First-principles data

Within r²SCAN with HSE06 band edges, Mg on Ho's site in Li6Ho(BO3)3 (P21/c) (remark: further charges may be stable) is found to have an emission FWHM at 300 K for electron capture in charge state 0 of 0.91 eV.
A F substitutional on O in trigonal InSiO₃ (P3̄1m, No. 162) (at the defect's most favorable μ limit) was studied in r²SCAN with HSE06 band edges, where its formation energy at the VBM for charge state +1 equals -1.97 eV, its formation energy at the VBM for charge state 0 equals 1.27 eV and its formation energy at the VBM for charge state -1 equals 5.26 eV.
Within r²SCAN+rVV10 with HSE06 band edges, C vacancy in CsSeCN (Pnma) (in equilibrium with the phases into which the crystal would decompose) is found to have a formation energy at the VBM for charge state +2 of 1.39 eV, a formation energy at the VBM for charge state +1 of 1.19 eV, a formation energy at the VBM for charge state 0 of 1.83 eV, a formation energy at the VBM for charge state -1 of 4.90 eV and a formation energy at the VBM for charge state -2 of 8.81 eV.
Within r²SCAN with HSE06 band edges, a F substitutional on S in monoclinic Ga₂Ag₂SeS₃ (C2, No. 5) (Wyckoff 4c, x = 0.25, y = 0.23, z = 0.29, in the chemical potential limit that most favors the defect) is found to have a defect formation energy E^f for a mid-gap Fermi level of 1.13 eV.
Within r²SCAN with HSE06 band edges, a missing O atom in triclinic TiZrCa₂Si₂O₁₀ (P1̄, No. 2) (Wyckoff 2i, x = 0.27, y = 0.39, z = 0.11, growth conditions giving the defect its lowest formation energy) (remark: further charges may be stable) is found to have a defect formation energy E^f for a mid-gap Fermi level of -0.77 eV.
the monoclinic BaSb₂B₄O₁₂(010) surface (C2/c, No. 15) (terminated by 2 O, with Ba (out of BaB₂), 2 B (out of BaB₂), 2 O and 2 O beneath) was studied in r²SCAN, where its Δz of surface O (positive away from the slab center) equals -0.03 Å.
Within r²SCAN, the (001) surface of Na2S2O6·2H2O (Pnma) (ending in 2 H over O) is found to have a calculated surface gap of 5.85 eV.
Within r²SCAN with HSE06 band edges, the H interstitial in monoclinic PdSeO₄ (C2/c, No. 15) (reservoirs: phases into which the host would decompose) is found to have a defect formation energy E^f for a mid-gap Fermi level of 1.16 eV.